DFT results

When AlH(CH3) adsorbed on the CH3-precovered (7.5 nm⁻²), Al/Ni-terminated NiAl(110) surface (0.94 nm² cell) is calculated with rev-vdW-DF2 (remark: the layer rearranges into a lower form than its reference), the nearest surface Ni distance from adsorbate Al is 2.35 Å, the shortest Al-Al bond length at the adsorbate/surface interface is 2.71 Å, the nearest surface Ni distance from adsorbate H is 1.54 Å, the intra-adsorbate Al–C bond length is 1.97 Å, the intra-adsorbate C–H bond length is 1.10 Å and the intra-adsorbate Al–H bond length is 1.84 Å.